Computed values

PET-OMat-S (machine-learned potential) gives YScAl2O6 in P-3m1 (+0.5% biaxial strain in the (10-10) plane) an average volume per atom of 11.4 Å³/atom.
vdW-DF-C09 predicts that AgNaO2 in C2/m (+1.5% shear strain between [010] and [100]) has a lowest ω_opt(Γ) (< 0 if imaginary) of 160.9 cm^-1.
PBEsol gives NbZrHf2O8 in P-4m2 (+0.5% biaxial strain in the (110) plane) an average volume per atom of 10.8 Å³/atom.
PBEsol predicts that Sn2HgPb2Te5 in P4mm (at 1 GPa) has an average volume per atom of 29.6 Å³/atom.
PBEsol gives ScAlTa2O8 in P2 a hole effective mass (harmonic mean over directions) of 1.908 m_0.
PBEsol predicts that M'-YTaO4 in P2/c (-2% uniaxial strain along [010]) (remark: doubtful: the k-points may have missed a band edge, or a crossing of bands) has an electron band mass of 1.72 m_0.
LDA predicts that ZnPbS2 in P3m1 has a formation energy per atom of -0.64 eV per atom.
CHGNet 0.3.0 (machine-learned potential) gives SnCr3N in R-3m an average volume per atom of 12.1 Å³/atom.
PET-OMAD-S (machine-learned potential) gives TiTaSi2 in Cmmm (-0.8% biaxial strain in the (010) plane) a strain energy E_s of 2.178 meV/atom and a mean in-plane normal stress in the tension-positive convention of -2.973 GPa.
PBE+D3(BJ) gives ReMo2WS8 in P3m1 (-1% biaxial strain in the (0001) plane) a net spin moment of 0.00 μB per atom.
PET-OMAD-S+D3(BJ) (machine-learned potential) predicts that GeSi2O6 in C2 has an average volume per atom of 12.6 Å³/atom.
PET-OMat-S+D3(BJ) (machine-learned potential) predicts that chalcopyrite cadmium silicon diarsenide in I-42d (+4.5% biaxial strain in the (001) plane, other dimensions held) has a lowest ω_opt(Γ) (< 0 if imaginary) of 46.52 cm^-1.
r2SCAN gives MnRbO2 in P1 a calculated band gap on the k-point mesh, which may exceed the true gap (0 if below 0.1 eV) of 2.31 eV.
PBEsol predicts that a two-dimensional (2D) nanosheet of ZrHfS2Se2 (+1% biaxial strain in its plane) has a strain energy E_s of 1.862 meV/atom and a mean in-plane 2D stress (positive = tensile) of 0.857 N/m.
HSE06@PBE gives potassium bromide in Fm-3m (on the lattice of KCl) a calculated electronic band gap of 5.96 eV. In the lab, unstrained KBr (Fm-3m) shows a band gap of 7.3 eV (300 K).
PBEsol predicts that TiZrBa2O6 in Pmm2 (started as Pmm2) has an a-axis length of 4.094 Å, a cell parameter along the b axis of 8.102 Å, a unit-cell edge length c of 4.148 Å, a D_calc of 6.152 g cm⁻³, a mean NN distance of 2.138 Å and a minimum distance from Ti to any other atom of 1.830 Å.